crystal	space group	case	theory	result
InLuO3	No. 73	temperature: 300	r2SCAN	κ_L along c at 300 K (r2SCAN-BTE) 9.74 W/(m·K)
Rh4SnSb	Pmn21	-	r2SCAN	modulus of rigidity 57 GPa; Young's modulus of elasticity 155 GPa